Calculated properties

compound & symmetry & system & functional & remark & result \\
\hline
Be2SeTe & I-42d & +2.25% biaxial strain in the (100) plane, other dimensions held & r2SCAN meta-GGA & - & energy relative to the unstrained structure 9.581 meV/atom; direction-averaged in-plane stress σ$_{ip}$ (positive for tension) 3.285 GPa \\
HfIrRhNi & Pmmm & - & mBEEF & - & formation energy per atom -0.74 eV/atom \\
Al$_4$Sc$_5$Y & P4/mmm & - & r2SCAN+D3(BJ)-ATM & - & cell volume per atom 20.9 Å³/atom \\
RhAsS & P2$_1$3 & - & r2SCAN+rVV10 & doubtful: it includes the strain energy of another functional's geometry & formation energy per atom -0.79 eV/atom \\